First-principles data

EAM (force field) predicts that the (001) surface of TiMo in P21/m (10.1 Å film) has a surface energy of 1.68 J/m².
PBE+rVV10L gives a (010)-oriented surface of IrPtO4 in #65 (12.9 Å thick film) (remark: doubtful: it includes the strain energy of another functional's geometry) a surface energy of 1.43 J/m².
PBE gives a (100)-oriented surface of Na3HF2 in #12 (10.0 Å thick film) a surface energy of 0.52 J/m².
MACE-MPA-0 (machine-learned potential) gives a (001)-oriented surface of Fe3Ni2 in #12 (11.0 Å thick film) a surface energy of 2.35 J/m².
PBEsol gives a (11-20)-oriented surface of TlAlPAs in #156 (10.3 Å thick film) a surface energy of 0.42 J/m².
r2SCAN gives a (010)-oriented surface of TiGeSi in #44 (7.0 Å thick film) (remark: doubtful: it includes the strain energy of another functional's geometry) a surface energy of 1.68 J/m².
PBEsol gives a (110)-oriented surface of rocksalt LiCl in #225 (14.3 Å thick film) a surface energy of 0.37 J/m².
In experiments on MgO (Fm-3m), the surface energy is 1.2 J/m² (experimental). MS2 predicts that a (110)-oriented surface of B3 MgO (11.4 Å thick film) (remark: doubtful: it includes the strain energy of another functional's geometry) has a surface energy of 1.49 J/m².